At the r2SCAN meta-GGA level, Ag2InGa6 (space group C2/m) shows an Ag 4d contribution to N(EF) in states per eV per Ag atom of 0.065, an In 5s contribution to N(EF) in states per eV per In atom of 0.083, an In 5p contribution to N(EF) in states per eV per In atom of 0.25, a Ga 4s contribution to N(EF) in states per eV per Ga atom of 0.066 and a Ga 4p contribution to N(EF) in states per eV per Ga atom of 0.32.